Calculated properties

HSE06 hybrid DFT gives N replacing O next to Ca replacing La in rhombohedral perovskite LaAlO$_{3}$ (most favourable atomic arrangement for each defect charge) (remark: rough, as the host's stress is far from linear; the supercell may bias an open shell's anisotropy; depends on the cell's size; its two charges lie on unlike sites or axes; it may have changed its form; not checked against measurements) a CTL (+4/+3) from the valence band edge at +1% strain, [100] uniaxial loading, most favourable orientation of 0.682 eV.